## Mn2SeTe (P4mm)
LDA results
ΔHf: -0.1 eV atom⁻¹

## MnGaB3O7 (Cmme)
PBE+U results
ΔHf: -2.5 eV atom⁻¹

## SnO2 (I-42d)
r2SCAN results
ΔHf: -1.4 eV atom⁻¹
experimental value: SnO2 (rutile, P42/mnm): formation enthalpy = -138.8 kcal/mol

## Ba3ZrNb2O9 (Cmmm, #65)
SevenNet-0 (machine-learned potential) results
ΔHf: -2.9 eV atom⁻¹

## GeSiCSn (R3m, #160)
PET-OMat-S (machine-learned potential) results
remark: doubtful: it includes the strain energy of another functional's geometry
ΔHf: 0.5 eV atom⁻¹

## As2O2BrI (P4mm)
PBE+D3 results
ΔHf: -0.7 eV atom⁻¹

## TiNiSi (F-43m, #216)
PET-OMat-S (machine-learned potential) results
ΔHf: -0.8 eV atom⁻¹

## Mn6ZnGeC2 (P4/mmm, #123)
PBE results
remark: doubtful: it includes the strain energy of another functional's geometry
ΔHf: -0.1 eV atom⁻¹

## BiScO3 (R3m)
PBEsol results
ΔHf: -2.4 eV atom⁻¹

## Ge2SbAsTe5 (P3m1, #156)
r²SCAN+rVV10 results
remark: doubtful: it includes the strain energy of another functional's geometry
ΔHf: 0.0 eV atom⁻¹

## CaAl2HfO6 (I-42m)
revTPSS results
remark: doubtful: it includes the strain energy of another functional's geometry
ΔHf: -3.1 eV atom⁻¹

## HgBe2S3 (P63mc)
MACE-MPA-0 (machine-learned potential) results
ΔHf: -0.6 eV atom⁻¹

## AlNbO4 (Pmn21)
MACE-MPA-0 (machine-learned potential) results
ΔHf: -2.8 eV atom⁻¹

## InGaAl2P4 (P-42m)
MACE-MPA-0+D3(BJ) (machine-learned potential) results
ΔHf: -0.4 eV atom⁻¹

## TiNbN2 (P-6m2)
RPBE results
remark: doubtful: it includes the strain energy of another functional's geometry
ΔHf: -1.2 eV atom⁻¹

## ordered NiSi0.75Ge0.25 (Pm, #6)
PBE results
ΔHf: -0.4 eV atom⁻¹